Simulation summary

According to r2SCAN, an O atom (bonded to 2 Ga and 1 Zn; 2.77 Å from the defect) at an O vacancy holding one H (charge -1; as H on metal; the missing O was bonded to 1 Ga and 2 Zn; nearest metals Zn at 1.9 Å, Ga at 2.0 Å, Zn at 2.1 Å, Ga at 2.6 Å and Zn at 2.9 Å) in InGaZnO₄ (amorphous) (remark: such values missed their lab check; a learned potential made the glass; metals trap two of the electrons, and in HSE06 such forms are almost never as stable as charge +1; includes a lasting rearrangement of the glass) has an oxygen-17 quadrupolar coupling C_Q of 5.25 MHz and an electric-field-gradient (EFG) asymmetry η of 0.40.